First-principles data

r²SCAN predicts that CoPdAu₂Sn₄ (C2/m) has a shortest interatomic distance of 2.618 angstrom.
HSE06 predicts that Zn₄STe₃ (P4̄3m) has an E_form of -0.6 eV atom⁻¹.
WC predicts that the (112̄0) facet of MnPbTeO₆ (P312) (10.2 Å thick film) (remark: not the ground state) has a net magnetization of 0.3 Bohr magnetons per atom.
PBEsol predicts that ZrIrP (Pnma) has a mean atomic volume of 15 A^3/atom.